When Fe_Ga–Sn_Ga in wurtzite gallium nitride (charge +1, spin 5/2, about Cs symmetry, nucleus: Ga with 4 N at 1.92 to 1.97 Å, 3.23 Å from the atom with the most spin, mean of 2 alike) is calculated with DD-PBE0 on HSE06 geometries (remark: the sign means little, as η is near 1), the quadrupole coupling eQVzz/h of ⁶⁹Ga is 9.92 MHz.